Simulation summary

When the (001) surface plane of MnAl2Ge (manganese aluminum germanide) (Cmcm) (15.7 Å film) is calculated with HSE12, the DOS near EF (about ±0.2 eV) is 0.318 states/eV per atom, the spin polarisation near the Fermi level is -5.91 % and the max. atomic spin moment ms is 3.305 μB.
When the (101) surface of Sr3Al2O6 (I4/mmm) (11.0 Å film) is calculated with PBEsol, the ionization potential (IP) is 4.50 eV.
We ran AM05 on the (010) surface plane of Ni3Si4 (nickel silicide) (C2/m) (7.2 Å film) (remark: doubtful: it includes the strain energy of another functional's geometry) and found that its surface energy γ is 2.06 J m⁻².
We ran r2SCAN on Cd_Y (site 1 of 2) in bixbyite yttrium oxide (1 in 16) and found that its lattice constant a is 10.61 angstrom, its average nearest-neighbor distance at the 6-coordinate dopant site is 2.315 angstrom and its relative change in volume per atom is -0.064 %.
We ran PBEsol on In_Ga in Co3GaAl3 intermetallic (R-3m) (1 in 4) and found that its substitution energy E_sub is 1.07 eV.
When neutral Vac_Ti (site 3 of 4) in Ti4VAl2C3 (titanium vanadium aluminum carbide) (R3m) (40-atom cell, from the pure elements) is calculated with vdW-DF2 (remark: doubtful: it includes the strain energy of another functional's geometry), the defect formation enthalpy ΔHf is 3.55 eV.
When Hf_Zr (14-fold site) in Zr3GeN (Cmcm) (1 in 18) is calculated with PET-OMAD-S (machine-learned potential), the substitution energy E_sub is 0.10 eV.
We ran SOGGA11-X on Ca_Mo in 2H-molybdenum diselenide (P6_3/mmc) (5.56% Ca) (remark: doubtful: the moment doesn't fit the electron count, so bands are partly filled on this k-mesh) and found that its total spin magnetic moment of the cell is 1 μB and its max. atomic spin moment ms is 0.209 μB.
We ran HSE06 on LuSeO3Cl (Pnma) and found that its calculated maximum bandgap in the neighbourhood of the Fermi energy is 6.145 eV and its calculated HOMO-LUMO gap is 6.145 eV.
When the (10-11) surface plane of Pd2AuSi4 (palladium gold silicide) (R-3m) (10.0 Å film) is calculated with r2SCAN, the DOS near EF (about ±0.2 eV) is 0.305 states/eV per atom.
We ran HSE06 on a (100)-oriented slab of CoPt2Ni4 intermetallic (about 8 Å thick (on the ordered crystal's own axes)) (remark: doubtful) and found that its work function φ is 4.39 eV.
When MgIrRhAl intermetallic (F-43m) is calculated with r2SCAN, the calculated bandgap is 0.00 eV.